Calculated properties

ordered Mg0.5Zn0.5Cu3 (space group P4/mmm) by DFT (LDA) => volume 11.7 Å³/atom
carbon (space group R-3m), biaxially strained by +2.4% in the (0001) plane by rev-vdW-DF2 => energy relative to the unstrained cell 36.55 meV/atom, mean in-plane stress, positive in tension 25.70 GPa
AlGaNP (space group R3m) by DFT (LDA) => formation energy -0.54 eV/atom
Sn2Mn3V3 (space group Pm), +2% [010] uniaxial strain by DFT-PBEsol (remark: doubtful) => computed band gap 0.00 eV
TiZr2NbO8 (space group C222) by DFT-PBEsol => density 4.735 g/cm³, mean distance to the nearest neighbour 2.010 Å, lattice constant a 5.570 Å, lattice constant b 10.20 Å, lattice constant c 5.570 Å, mean distance from the Nb site to its 6 nearest neighbours 2.012 Å
MgCdS2 (space group R-3m), -1.6% uniaxial strain along [11-20] by SevenNet-l3i5 (machine-learned potential) => energy relative to the unstrained cell 1.457 meV/atom, uniaxial stress, positive in tension -1.508 GPa
VTi2HfN4 (space group P2/m) by AM05 (remark: doubtful) => volume 9.7 Å³/atom
NaPF4 (space group Cmcm) by SevenNet-0+D3(BJ) (machine-learned potential) => lowest optical phonon at the zone centre (negative if imaginary) -58.83 cm⁻¹